Simulation summary

Crystal  Case  Method  Remark  Static permittivity perpendicular to c (at fixed strain)  Static permittivity along c (at fixed strain)
Ge-doped wurtzite Zn₀.₆₇Mg₀.₃₃O with Ge on 4.17% of cation sites and charge-compensating vacancies on 4.17% of cation sites  stress-free, one quasi-random Zn28Mg16Ge2O48 cell  HSE  not checked against measurements  7.25  8.56
wurtzite Zn0.67Mg0.33O with Ti on 4.17% of the cation sites and compensating vacancies on 4.17% of the cation sites  stress-free, one quasi-random Zn28Mg16Ti2O48 cell  r2SCAN+rVV10  not checked against measurements; the cell is held, and may deform if free  7.45  14.41
wurtzite GaN with Mg on 8.33% of the cation sites and Si on 8.33% of the cation sites  (0001) film at +2% biaxial strain, one quasi-random Ga40Mg4Si4N48 cell  GGA-PBEsol  not checked against measurements  10.94  11.57